formula & space group & case & theory & remark & result \\
\hline
2H-WSe₂ & - & titanium replacing tungsten (Ti_W) & r²SCAN+rVV10 & this charge state isn't settled & titanium Bader net charge at a total defect charge of 0 1.56 e \\
rhombohedral AlF₃ & - & titanium at an interstitial site (Tiᵢ) & DFT (r2SCAN) & may be far off, from a poor partition & titanium Bader net charge at a total defect charge of +3 2.21 e; titanium Bader net charge at a total defect charge of +2 1.66 e; titanium Bader net charge at a total defect charge of +1 1.08 e; titanium Bader net charge at a total defect charge of 0 1.17 e; titanium Bader net charge at a total defect charge of -1 1.01 e; titanium Bader net charge at a total defect charge of -2 1.23 e \\
H-adatom-decorated Ti_Mo in isolated 1L 2H-MoTe₂ & - & - & hybrid DFT (HSE06) & the same atoms are lower as another defect; such sites, shapes and spins missed their lab check & atomic charge of Ti by Bader partitioning, total charge 0 1.42 e; nearest-neighbor distance of the H atom (to Ti) in the 0 charge state 1.84 Å; atomic charge of H by Bader partitioning, total charge 0 -0.27 e; total spin moment, charge state -1 0.0 Bohr magnetons; nearest-neighbor distance of the Ti atom (to H) in the -1 charge state 1.84 Å; atomic charge of Ti by Bader partitioning, total charge -1 1.42 e \\
α-Ga2O3 & R-3c & interstitial Ti & DFT (r2SCAN) & the guest may have taken a host atom's site & titanium Bader net charge at a total defect charge of +4 2.36 e \\
trigonal Te & P3121 & interstitial Ti & r²SCAN+rVV10 & this charge state isn't settled & titanium Bader net charge at a total defect charge of +3 1.42 e; titanium Bader net charge at a total defect charge of +2 1.42 e; titanium Bader net charge at a total defect charge of +1 1.35 e; titanium Bader net charge at a total defect charge of -1 1.36 e \\
GeSi3 & P-4m2 & Ti on Ge's site, an ordered alloy & DFT (r2SCAN) & may be far off, from a poor partition & titanium Bader net charge at a total defect charge of 0 1.25 e \\
an adatom of Ti on free-standing monolayer SnO & - & - & hybrid DFT (HSE06) & the same atoms are lower as another defect; such sites, shapes and spins missed their lab check & atomic charge of Ti by Bader partitioning, total charge -2 0.24 e \\
fluorinated anatase TiO₂(101) with an F coverage of 10.3 nm⁻² & - & top Ti atom (originally bonded to 4 O and 2 F) carrying 4 acac (the surface has 4 F fewer), lateral cell area of 1.16 nm² & r²SCAN+rVV10 & crowded by its periodic images & atoms-in-molecules (AIM) Bader charge of Ti 2.38 e; summed ligand Bader charge -2.10 e; distance the Ti atom is displaced outwards 2.66 Å; minimum Ti-surface bond length 1.90 Å; number of bonds still linking the Ti atom to the surface 1 \\
bixbyite In₂O₃ & Ia3̄, cubic & titanium at an interstitial site (Tiᵢ) & DFT (r2SCAN) & - & titanium Bader net charge at a total defect charge of +4 2.23 e \\
zinc-blende BAs & - & titanium at an interstitial site (Tiᵢ) & DFT (r2SCAN) & this charge state isn't settled & titanium Bader net charge at a total defect charge of +1 1.16 e; titanium Bader net charge at a total defect charge of 0 1.10 e \\
wurtzite ZnO & P63mc & interstitial Ti & DFT (r2SCAN) & this charge state isn't settled & titanium Bader net charge at a total defect charge of +4 2.22 e \\
Ti substitutional at the W site of freestanding single-layer 2H-WS₂ & - & - & hybrid DFT (HSE06) & such sites, shapes and spins missed their lab check & atomic charge of Ti by Bader partitioning, total charge -1 1.69 e; total spin moment, charge state -2 0.0 Bohr magnetons; nearest-neighbor distance of the Ti atom (to S) in the -2 charge state 2.40 Å; atomic charge of Ti by Bader partitioning, total charge -2 1.69 e \\
monoclinic ordered In₀.₁₂₅Al₀.₈₇₅N & Cm, monoclinic & titanium replacing aluminum (Ti_Al), atomically ordered alloy, substitution at the 4b Wyckoff site, 4 neighbouring N atoms, average site–N distance 1.90 Å & DFT (r2SCAN) & - & titanium Bader net charge at a total defect charge of +1 2.06 e; titanium Bader net charge at a total defect charge of 0 1.79 e \\
Al₅Y₃O₁₂ garnet & - & titanium at an interstitial site (Tiᵢ) & DFT (r2SCAN) & - & titanium Bader net charge at a total defect charge of +4 2.27 e; titanium Bader net charge at a total defect charge of +3 1.89 e; titanium Bader net charge at a total defect charge of +2 1.53 e; titanium Bader net charge at a total defect charge of +1 1.41 e; titanium Bader net charge at a total defect charge of 0 1.37 e \\
orthorhombic ordered Hf₀.₅Zr₀.₅O₂ & Cmmm, orthorhombic & titanium replacing hafnium (Ti_Hf) & DFT (r2SCAN) & this charge state isn't settled & titanium Bader net charge at a total defect charge of +2 2.35 e \\